Calculated properties

compound  symmetry  case  method  substitution energy E_sub [eV]
intermetallic V2Pt9Ag  P4/mmm, #123  Au_Pt (site 1 of 4), 1 in every 18 substituted  r²SCAN+rVV10  0.04